We ran HSE06 on r²SCAN geometries on an O atom (bonded to 2 In and 2 Ga; 2.93 Å from the defect) at an O vacancy (charge +2; the missing O was bonded to 2 In and 2 Ga; nearest metals Ga at 2.2 Å, In at 2.6 Å, In at 2.7 Å, Ga at 2.7 Å and Ga at 3.4 Å) in In-Ga-O in the amorphous phase (In:Ga at. ratio 2:1) (remark: such values missed their lab check; a learned potential made the glass) and found that its ¹⁷O quadrupolar coupling constant C_Q is -3.05 MHz.
When the gas-phase dissociative electron attachment e⁻ + Sb(vinyl) → Sb + C2H3⁻ is calculated with B2GP-PLYP-D3(BJ)//ωB97X-D3(BJ) (remark: not checked against measurements), the 0 K thermochemical threshold energy is 1.87 eV.
We ran ωB97M-V//ωB97X-D3(BJ) on the gas-phase dissociative ionization e⁻ + BF3(NHMe2) → BF3 + HNMe2⁺ + 2 e⁻ (remark: not checked against measurements) and found that its 0 K thermochemical threshold energy is 9.38 eV.
When an In atom (bonded to 5 O; 3.77 Å from the defect) at an O vacancy holding two H (charge +2; as one H on metal and a hydroxyl; the missing O was bonded to 1 In and 2 Ga; nearest metals In at 1.8 Å, Ga at 1.8 Å, Ga at 2.7 Å, Ga at 2.9 Å and Ga at 3.5 Å) in In-Ga-O in the amorphous phase (In:Ga at. ratio 3:1) is calculated with DFT-r2SCAN (remark: not checked against measurements; a learned potential made the glass; without the cell's charged background, about 0.2 eV higher per unit of positive charge; with the core hole its sign may differ), the In 1s binding energy shift without final-state effects, relative to the In average in the defect-free film is -0.15 eV and the In 1s binding energy shift without final-state effects, relative to the same atom in the absence of the defect is -0.11 eV.
We ran harmonic transition-state theory on RPBE//rev-vdW-DF2 on the reaction BHCl2* → BCl2* + H* on Ru(0001) and found that its decadic logarithm of the forward rate coefficient in s⁻¹ at 200 °C is 12.2, its decadic logarithm of the forward rate coefficient in s⁻¹ at 300 °C is 12.5, its decadic logarithm of the forward rate coefficient in s⁻¹ at 400 °C is 12.7, its base-10 logarithm of the per-site reverse rate constant in s⁻¹ at 300 °C and unit coverages is 12.2 and its log10 γ at 300 °C, γ = reaction probability per gas-surface collision is 0.0.
When gas-phase dissociative attachment (e + (SiH3)2O → SiH3O + SiH3⁻) is calculated with PBE0-D3(BJ)//ωB97X-D3(BJ) (remark: not checked against measurements), the 0 K thermochemical threshold energy is 3.89 eV.
When an inhibitor layer of butylamine (bound by BuNH2 → C4H10N* + ½ H2) on clean (100) surface of TiN (1.78 nm² surface unit cell) is calculated with RPBE//r²SCAN+rVV10 (remark: r2SCAN+rVV10 missed its lab check on layers' densities and losses), the coverage-dependent reaction energy per added molecule (3.9 to 4.5 molecules per nm²) is 0.37 eV.
We ran a mean-field microkinetic model on optB88-vdW//rev-vdW-DF2 (worse than guessing on published processes) on the thermal ALD cycle MoCl5 / purge / Zn(C2H5)2 / purge for Mo on Mo(110) (doses: 10 Pa for 2 s then 100 Pa for 10 s, with 5 s purges) (remark: this model missed its lab check; no growth of Mo, with solid MoCl2 favoured; that may be false, as this functional puts deposition too far uphill) and found that its net number of Mo atoms deposited per unit area per cycle at 100 °C is 0.00 atoms/nm² and its net number of Mo atoms deposited per unit area per cycle at 200 °C is 0.00 atoms/nm².
When a Ga atom (bonded to 6 O at 1.85 to 2.31 Å) in InGaZnO4 in a low-density amorphous state at 5.53 g/cm³ (quenched, defect-free, sample ID 7) is calculated with HSE06 on r²SCAN geometries (remark: such values missed their lab check; a learned potential made the glass; the sign means little, as η is near 1), the nuclear quadrupole coupling constant C_Q of ⁷¹Ga is 30.9 MHz.
When wurtzite AlN with Zn on 25% of the cation sites and Ti on 25% of the cation sites (stress-free, one quasi-random Al24Zn12Ti12N48 cell) is calculated with DFT-r2SCAN, the piezoelectrically stiffened longitudinal sound velocity along the c axis is 8.35 km/s.
We ran ωB97M-V/C-PCM//B3LYP-D4 on the reaction H2O2 + Si(SiH3)3(SiH2OH) → H2O + Si(SiH3)3(OSiH2OH) in aqueous solution (un-ionized molecules at 1 M in pure water, without explicit solvation) (remark: checked against only a few measurements) and found that its free-energy change ΔG from reactants to products at 25 °C is -500.2 kJ mol⁻¹.
We ran optB88-vdW//rev-vdW-DF2 on the reaction AlFI* → AlI* + F* on Al/Rh-terminated RhAl(110) (remark: the same calculation in rev-vdW-DF2 missed its lab check; a pose with a barely broken bond is lower) and found that its transition-state energy relative to the adsorbed reactant is 0.87 eV.
When Li3In2 (R-3m) (r2SCAN structure) is calculated with LAK, the ballistic-limit conductance per cross-sectional area, current crossing the (0001) plane is 0.373 ×10¹⁵ S/m², the ballistic-limit conductance per cross-sectional area, current crossing the (10-10) plane is 0.461 ×10¹⁵ S/m², the ballistic-limit conductance per cross-sectional area, current crossing the (11-20) plane is 0.462 ×10¹⁵ S/m² and the ballistic-limit conductance per cross-sectional area, current crossing the (10-11) plane is 0.443 ×10¹⁵ S/m².
When the reaction C5H13O2Si* + H* → C3H8 + C2H6O2Si* at a full inhibitor layer of trimethoxy(propyl)silane (bound by Si(nPr)(OMe)3 + H* → SiC5H13O2* + CH4O; 2.8 per nm²) on a-SiO2 (4.1 OH/nm²) (1.45 nm² surface unit cell) is calculated with r²SCAN+rVV10 (remark: this method missed its lab check on layers' densities and losses; a higher saddle may lie on the way; one patch of a glass that a learned potential made; the slab has a lower form), the activation barrier is 2.60 eV.
We ran DFT-HSE06 on the W_i defect in gamma-InSe (No. 160) (remark: a lower state may be missing; a charge may not be stable; a further charge may be stable; this method missed its lab check) and found that its minimum stable charge state is -1 e.
When Al(C2H5)3 adsorbed on the Al/Ir-terminated IrAl(110) surface is calculated with rev-vdW-DF2 (remark: this method missed its lab check; a bond is so stretched that an adsorbate may be little more than its pieces; some starts fell apart, so it may be short-lived), the surface binding energy of the adsorbate, Eb (negative if bound) is -2.06 eV and the formation energy referenced to solid Al and gas-phase CH4 and H2 is 2.34 eV.
When an added O atom (bonded to 6 Ti at 2.02 to 2.11 Å; 2.1 Å into the electrode from the electrode's outer plane) at O on C's site (2.1 Å into the electrode from the electrode's outer plane) in a stack of monoclinic HfO2(001) sandwiched between Ti3AlC(001) electrodes is calculated with r²SCAN ΔSCF (remark: atoms' shifts narrowly missed their lab check; one small model of the interface; the stack's own moments are left out; the shift's zero is unsure by a few tenths of an eV; includes this model's interface dipole), the O 1s XPS chemical shift relative to the average binding energy 3–5.5 Å from the metal electrode in defect-free monoclinic HfO2(001) is 0.68 eV.
When the homogeneous gas-phase protolytic reaction between ScCl3 and H2O2 producing Sc(OOH)Cl2 and HCl is calculated with collision-limit rate theory on ωB97M-V//ωB97X-D3(BJ) (remark: this method missed its lab check on rates; no saddle was found, and the real rate may be far lower), the log10 of an upper limit on the reaction probability per collision at 400 °C in the high-pressure limit is -0.1.
We ran r²SCAN (VASP) on Sc substituting for In at the (111) coherent twin boundary in In1 P1 (No. 216) (ortho-twin, in the 0 charge state) and found that its V_rel (far from the fault) is 0.0 Å^3.
We ran DFT-r2SCAN on a Zn atom (bonded to 3 O at 1.87 to 1.96 Å) in amorphous mixed oxide of indium, gallium and zinc in the atomic proportions 1:3:6 (quenched, defect-free, sample ID 2) (remark: such values missed their lab check; a learned potential made the glass) and found that its electric quadrupole interaction constant C_Q(⁶⁷Zn) is 50.0 MHz and its asymmetry parameter of the nuclear quadrupole interaction is 0.60.
When an O atom (bonded to 2 In, 1 Ga and 1 Zn; 3.22 Å from the defect) at interstitial H (charge -1; as a hydroxyl; nearest metals Ga at 2.4 Å, In at 2.4 Å, Zn at 2.5 Å, Zn at 2.7 Å and In at 3.1 Å) in amorphous mixed oxide of indium, gallium and zinc in the atomic proportions 2:2:1 is calculated with DFT-r2SCAN (remark: not checked against measurements; a learned potential made the glass; metals trap two of the electrons, and in HSE06 such forms are almost never as stable as charge +1; includes a lasting rearrangement of the glass; without the cell's charged background, about 0.2 eV higher per unit of positive charge; with the core hole its sign may differ), the O 1s binding energy shift without final-state effects, relative to the O average in the defect-free film is -0.18 eV and the O 1s binding energy shift without final-state effects, relative to the same atom in the absence of the defect is -0.05 eV.
We ran PW6B95-D3(BJ)//ωB97X-D3(BJ) on the exit-channel complex of the gas-phase Ir(CH2CHCH2)(CO)3 + SiH2Cl2 → IrCl(CO)3 + SiH2ClCH2CHCH2 ligand exchange (singlet state) (remark: not checked against measurements) and found that its relative enthalpy at 298 K (vs. separated reactants) is -11.3 kJ mol⁻¹.
When a Si•(Si₂Ge) dangling bond near the SiO2/Si0.5Ge0.5(001) interface with the Si0.5Ge0.5 held to the Si in-plane lattice (distance from interface 2 into the Si0.5Ge0.5: 0.8 Å) is calculated with DFT-HSE06 (remark: one site in one model; this method failed its lab check on Si and SiC), the 0/-1 CTL relative to the Si0.5Ge0.5 VBM is 0.41 eV, the trap depth below the Si0.5Ge0.5 conduction band edge, 0/-1 transition is 0.32 eV, the Fermi level above the amorphous SiO2 VBM at which charge states 0 and -1 have equal formation energy is 5.09 eV and the EC − Et (0/-1, a-SiO2) is 2.38 eV.
When the oxidation of the Ge–Si bond in SiGe (modeled by the cluster Ge(SiH3)(OH)2-SiH3) by H2O2 combined with NH3 in aqueous solution (3 additional explicit water molecules, 1 M preassociated etchant, stepwise oxidation) is calculated with r²SCAN-D4/SMD//B3LYP-D4 (remark: this method missed its lab check), the Gibbs free energy of the product complex relative to the separated reactants at 25 °C is -429.9 kJ mol⁻¹.
When the reaction C2H2* → CHC* + H* on W(110) is calculated with rev-vdW-DF2 (remark: not checked against measurements), the energy of reaction with all species adsorbed separately is -0.01 eV.
When the gas-phase reaction NbF4(NMe2) → NbF4 + NMe2 is calculated with a collision-limit estimate on ωB97M-V//PBE0-D3(BJ) (remark: not checked against measurements), the log10(k∞,max/s⁻¹) at 200 °C is -12.6, the log10(k∞,max/s⁻¹) at 300 °C is -7.1 and the log10(k∞,max/s⁻¹) at 400 °C is -3.2.
When the reaction C5H9O2* + H2O → tBuCOOH + OH* at a full inhibitor layer of pivalic acid (bound by tBuCOOH → C5H9O2* + ½ H2; 3.4 per nm²) on bare (111) face of copper (1.48 nm² surface unit cell) is calculated with optB88-vdW//r²SCAN+rVV10 (remark: r2SCAN+rVV10 missed its lab check on layers' densities and losses; a higher saddle may lie on the way), the activation energy from the adsorbed state is 0.76 eV and the transition-state energy referenced to the reactants at infinite separation is -0.28 eV.
We ran HSE06 on r²SCAN+rVV10 geometries on Mg/Zr co-substituted wurtzite GaN with cation-site fractions of 16.7% Mg and 16.7% Zr (stress-free, one Ga32Mg8Zr8N48 SQS, homogeneous ferroelectric reversal along the path through the layered-hexagonal nonpolar reference) and found that its calculated electronic band gap (at the transition state) is 2.40 eV.
We ran HSE06 ΔSCF on r²SCAN geometries on an In atom (neighbours O at 2.05, 2.12, 2.15, 2.15 and 2.19 Å; nearest metal In at 3.03 Å) in amorphous mixed oxide of indium, gallium and zinc in the atomic proportions 4:1:1 (quenched, defect-free, sample ID 4) (remark: not checked against measurements; a learned potential made the glass) and found that its In 3d chemical shift in binding energy, referenced to the average of all In sites in the defect-free film is 0.05 eV.
When the band of the O-H stretch of weakly hydrogen-bonded OH bonded to three In (the higher in wavenumber of 2 such; one mode per cell) at the reacting site after the step O-H* + HfCl4 → O-HfCl3* + HCl on hydroxylated cubic bixbyite In2O3(111) at a bridging OH coverage of 3.4 per nm² (1.8 nm² supercell) is calculated with rev-vdW-DF2 (remark: the product may have lower forms), the mean bond distance of the stretching bonds is 0.983 Å.
We ran PBEsol ΔSCF on r²SCAN+rVV10 geometries on a C atom (bonded to H, 2 C and Zr; one of 5 alike) of intact adsorbed ZrCp(NMe2)3 on adsorbate-free Rh (111) facet (at a coverage of 1.01/nm²) (remark: not checked against measurements; the hole is probably overscreened in this small cell; a charge-transfer final state, so the main line may lie higher) and found that its core-level C 1s binding-energy shift (relative to C bonded to H, 2 C and Zr in gaseous ZrCp(NMe2)3, after adding the adsorbate-free surface's work function) is 0.37 eV.
We ran r²SCAN ΔSCF on an O atom (neighbours Zn at 1.96 Å (which has 3 O), Zn at 2.07 Å (5 O), In at 2.11 Å (5 O), Zn at 2.16 Å (5 O), In at 2.63 Å (6 O); 2.66 Å from the defect) at interstitial H (charge -1; as H on metal; nearest metals Zn at 1.7 Å, Zn at 1.7 Å, Zn at 2.7 Å, In at 2.9 Å and Zn at 3.0 Å) in amorphous mixed oxide of indium, gallium and zinc in the atomic proportions 1:1:2 (remark: not checked against measurements; a learned potential made the glass; usually not the lowest form at this charge; without the cell's charged background, about 0.2 eV higher per unit of positive charge) and found that its O 1s chemical shift in binding energy, referenced to the average of all O sites in the defect-free film is -0.23 eV.